Calculated properties

With r²SCAN+rVV10, we obtain for the reaction Al-O + HF → Al-F + H-O of one molecule with one Al-O bond in amorphous phase of Al2O3 (one site chosen for a low-lying transition state, bond length 1.88 Å, 5 O on the attacked Al, 3 Al on the leaving O at 94° and 131° to the bond, molecule alongside prior to reaction) (remark: a learned potential made the glass; other bonds change too) a leaving-group distance d(Al–O_lg) at the attacked Al of 2.00 Å, a distance of the molecule's fluorine atom from the attacked aluminum atom of 2.79 Å, a d(F_molecule–H_transferred) of 1.03 Å and an O(leaving)–H(transferred) distance of 1.44 Å.

With r²SCAN-D4/SMD//B3LYP-D4, we obtain for the reaction HF + SiH(GeH3)3 → SiHF(GeH3)2 + GeH4 in aqueous solution (un-ionized molecules at 1 M in pure water, without explicit solvation) (remark: checked against only a few measurements; the continuum hydrates HF too weakly) a reaction Gibbs energy ΔrG at 25 °C of -78.5 kJ mol⁻¹.

With optB88-vdW//rev-vdW-DF2, we obtain for CH3OH* dissociation into CH3* and OH* on the Co/Si-terminated CoSi(100) surface (remark: the same calculation in rev-vdW-DF2 missed its lab check) an activation energy from the adsorbed reactant of 1.39 eV and an energy of the activated complex relative to the reactant in the gas phase of 0.53 eV.

With rev-vdW-DF2, we obtain for the surface reaction Ta(NH)Br3(ads) + H(ads) → Ta(NH)Br2(ads) + HBr(ads) on N-terminated ε-TaN(10-11) (remark: this method missed its lab check; the path may rise further; only an estimate, as no saddle converged) an activation energy relative to the separately adsorbed reactants of 4.69 eV.

With r²SCAN+rVV10, we obtain for H2 adsorbed on bare ruthenium(0001) (1.01 nm² of surface per supercell) (remark: the adsorbed molecule has a nearly broken bond) a molecular adsorption energy (negative if bound) of -0.68 eV.

Calculations on the NH2O⁻-induced splitting of the Si–N bond of the water-solvated silicon nitride cluster Si(NH2)2(OH)-NHSiH3 (3 additional explicit water molecules, 1 M etchant, associative mechanism) with r²SCAN-D4/SMD//B3LYP-D4 (remark: this method missed its lab check) yield a Gibbs free energy of the reactant complex relative to the separated reactants at 25 °C of -14.1 kJ mol⁻¹, a first transition-state free energy referenced to the reactants at infinite separation (silicon–oxygen bond formation, 25 °C) of 33.1 kJ mol⁻¹, a Gibbs energy change from the separated reactants to the first intermediate (adduct) at 25 °C of 10.4 kJ mol⁻¹, a G_rel of the 2nd TS (H transfer, 25 °C, reference: reactants at infinite separation) of 41.0 kJ mol⁻¹, a second-intermediate free energy referenced to the free reactants (adduct, 25 °C) of 44.2 kJ mol⁻¹ and a Gibbs free energy of the product complex relative to the separated reactants at 25 °C of -25.3 kJ mol⁻¹.

Calculations on the gas-phase ion-pair formation e⁻ + NHtBu → (CH3)2CNH⁺ + CH3⁻ + e⁻ (parent molecule: tert-butylaminyl radical) with r²SCAN-D4//ωB97X-D3(BJ) (remark: not checked against measurements) yield a thermochemical reaction threshold ΔE(0 K) of 9.47 eV.

Calculations on Si(OH)F2–OSiH3 + H2O (aqueous Si–O cleavage, SiO2 cluster model) (associative route in pure H₂O, 3 explicit waters in addition to the reactants) with LC-ωPBE-D3(BJ)/SMD//B3LYP-D4 (remark: this method missed its lab check) yield a Gibbs free energy of the fourth transition state (Si-O bond cleavage) relative to the separated reactants at 25 °C of 45.6 kJ mol⁻¹ and a Gibbs free energy of the product complex relative to the separated reactants at 25 °C of 18.9 kJ mol⁻¹.

Calculations on the first transition state in the aqueous cleavage of the Si-Si bond of SiH(OSiH3)2-SiH3 (a cluster model of silicon's native oxide) by HF (3 further explicit waters, etchant at 1 mol/L, associative path; at this point: Si-F forms and 2 H transfers) with ωB97M-V/SMD//B3LYP-D4 yield a Wiberg bond index of the Si–Si bond to the leaving group of 0.91, a central Si atomic charge (IAO) of 1.24 e, a partial charge on the leaving silicon from intrinsic atomic orbital analysis of 0.29 e and a Wiberg index for the partially formed Si-F bond of 0.31.

Calculations on the reaction CH3* + H* → CH4(g) (recombinative desorption) at an atom of a step's edge and the lower terrace's nearest (C-CH3 and Si-H) on 4H-SiC(0001) with bilayer-height steps and H termination away from the reaction site (slab model with a 2.62 nm² lateral cell) with r²SCAN+rVV10 (remark: not checked against measurements; a state with two lone dangling bonds may have a lower, spin-polarized form) yield an energy of reaction to the separated products of 2.42 eV, a reaction energy with products still adsorbed of 2.27 eV and an energy required to desorb the gaseous product of 0.15 eV.

With CCSD(T)//ωB97X-D3(BJ), we obtain for the gas-phase dissociation GeMeEt → GeEt + CH3 (remark: not checked against measurements) a dissociation energy at 0 K of 2.74 eV.

Calculations on the reaction O-H* + Hf(MeCp)2Me2 → O-Hf(MeCp)2Me* + CH4 (Hf(MeCp)2Me2 = dimethylbis(methylcyclopentadienyl)hafnium) on model native oxide of W: a-WO3, 4.1 OH nm⁻² (1.46 nm² of surface per supercell) with HSE06-D3(BJ)//r²SCAN+rVV10 (remark: r2SCAN+rVV10 missed its lab check on barriers; one patch of a glass that a learned potential made) yield a reaction barrier from the adsorbed state of 0.04 eV and a ΔE‡ relative to the separated reactants of -0.90 eV.

With ωB97M-V//ωB97X-D3(BJ), we obtain for the gas-phase ion-pair formation e⁻ + CF3CF=CHF → CF3CFCH⁺ (rearranged) + F⁻ + e⁻ (parent molecule: (Z)-1,2,3,3,3-pentafluoropropene) (remark: not checked against measurements) a thermochemical reaction threshold ΔE(0 K) of 9.65 eV.

Calculations on a Zn atom (neighbours O at 1.93, 1.94 and 2.04 Å; H at 1.59 Å; nearest metal Zn at 2.64 Å; 1.59 Å from the defect) at an O vacancy holding two H (charge 0; as two H on metals; the missing O was bonded to 2 In and 2 Zn; nearest metals Zn at 1.9 Å, Zn at 2.3 Å, In at 2.4 Å, In at 2.6 Å and Zn at 2.7 Å) in a-In-Zn-O (cation ratio In:Zn = 1:3) with LAK ΔSCF on r²SCAN geometries (remark: not checked against measurements; a learned potential made the glass; includes a lasting rearrangement of the glass) yield a Zn 2p core-level shift (CLS) from the mean Zn binding energy in the pristine film of 0.11 eV.

With PBEsol on r²SCAN geometries, we obtain for the mean line of the regular N atoms inside the electrode in a stack of TiN(001)/a-Ta2O5/TiN(001) stack with 5.2 extra O atoms per nm² (remark: one small model of the interface) an RMS deviation of per-atom initial-state N 1s shifts from their mean of 0.02 eV.

With PBEsol, we obtain for Li-Si co-doped wurtzite GaN with 2.08% Li and 4.17% Si on the cation sites (zero stress, one Ga45Si2LiN48 special quasirandom structure (SQS)) (remark: the same calculation in r2SCAN+rVV10 missed its lab check) an optical dielectric constant normal to the c-axis of 5.78 and an ε∞ parallel to c of 5.97.

With r²SCAN ΔSCF on r²SCAN+rVV10 geometries, we obtain for an N atom (in C3H10AlN; bonded to 3 C and Al) of reacted AlH3(NMe3) (split into C3H11AlN (on Ni and Si) and H (on Si)) on NiSi(010) (clean surface, Pnma indexing, b = shortest axis) (surface coverage 0.89 nm⁻²) (remark: not checked against measurements; the thin slab distorts; the surface is metastable, as it has a lower form; other products may be lower) an initial-state part of the N 1s shift (relative to N bonded to 3 C and Al in gaseous AlH3(NMe3), after adding the adsorbate-free surface's work function) of 1.44 eV.

Calculations on the vapor-phase elimination of atomic F from AuF2 to give AuF with CCSD(T)//ωB97X-D3(BJ) (remark: not checked against measurements; includes a large, rough spin-orbit shift) yield a dissociation energy at 0 K of 2.85 eV.

With r²SCAN+rVV10, we obtain for the band of the O-H stretch of OH bonded to Si (2 modes per cell) at the reacting site before the step O-H* + SiH2I2 → O-SiH2I* + HI on amorphous SiO2 slab bearing 4.1 OH per square nanometer of surface (computational cell 1.5 nm² in area) (remark: such values missed their lab check in r2SCAN+rVV10; one small patch, and a learned potential made the glass) an intensity-weighted centroid of the harmonic frequencies of 3842 cm-1, a Morse estimate of the anharmonic vibrational wave number of 3657 cm-1 and an ω_harm (D in place of H) of 2798 cm-1.

Calculations on polar orthorhombic (Pca21) ZrO2 with Sn on 25% of the cation sites (stress-free, one quasi-random Zr24Sn8O64 cell, single domain, axis 1 the long one and 3 along the polarization as counted from fluorite) with r²SCAN (remark: not checked against measurements) yield a piezoelectric coefficient e33 of -2.96 C/m2, a piezoelectric coefficient e31 of -4.93 C/m2, a piezoelectric coefficient e32 of -2.69 C/m2, a piezoelectric coefficient e15 of -0.69 C/m2 and a piezoelectric coefficient e24 of 0.31 C/m2.

With PBEsol ΔSCF on r²SCAN+rVV10 geometries, we obtain for a Si atom (in SiH; bonded to H, and to 2 Ru of the surface) of reacted SiH2 (split into SiH (on Ru) and H (on Ru)) on bare RuAl(110) (coverage 1.00 per nm²) (remark: not checked against measurements; other products may be lower) a ΔBE(Si 2p3/2) vs. Si bonded to 2 H in gas-phase SiH2, after adding the work function Φ of the adsorbate-free surface of -4.28 eV.

Calculations on a Mo-on-Al antisite defect (Mo_Al) in monoclinic Mo3Al8 (C2/m) (site symmetry m, multiplicity 4, lowest of such forms found, monoclinic angle β = 101°) with r²SCAN yield a relaxation volume V_rel calculated with a supercell of 99 lattice sites of 1.4 Å3.

With HSE06 ΔSCF on r²SCAN+rVV10 geometries, we obtain for an F atom (bonded to Si of the surface) of reacted HF (split into F (on Si) and H (on N)) on bare β-Si3N4(0001) (coverage 0.67 per nm²) (remark: its lab check passed, but had no case like this; the surface is metastable, as it has a lower form; other products may be lower) a F 1s core-electron binding energy (CEBE) from the adsorbate-free substrate's vacuum level on a scale anchored to one measured line of 691.53 eV.

Calculations on the aqueous-phase oxidation of SiF3-SiH3 (a model cluster for silicon) by HO2⁻ at the Si-Si bond (microsolvated by 3 additional H2O, c(etchant) = 1 mol/L, oxidation in multiple steps) with LC-ωPBE-D3(BJ)/SMD//B3LYP-D4 (remark: this method missed its lab check) yield a Gibbs free energy of the reactant complex relative to the separated reactants at 25 °C of 18.7 kJ mol⁻¹, a Gibbs energy change from the separated reactants to the first intermediate (adduct) at 25 °C of 12.6 kJ mol⁻¹, a second-intermediate free energy referenced to the free reactants (adduct, 25 °C) of -63.7 kJ mol⁻¹, a ΔG‡(TS3) relative to separated reactants (Si–O formation + 3 H transfers, 25 °C) of 1.0 kJ mol⁻¹, a ΔG(separated reactants → adduct IM3) at 25 °C of -28.8 kJ mol⁻¹ and a relative Gibbs energy of intermediate 4 (adduct, 25 °C, separated reactants taken as zero) of -52.3 kJ mol⁻¹.